First-principles data

Within r2SCAN meta-GGA, a thin film exposing the (100) face of TiIrAl₂ (thickness ≈ 8 Å, Pt substituted for the outermost Al) is found to have a density of states N(E) averaged over approximately E_F ± 0.2 eV of 0.463 states/eV per atom.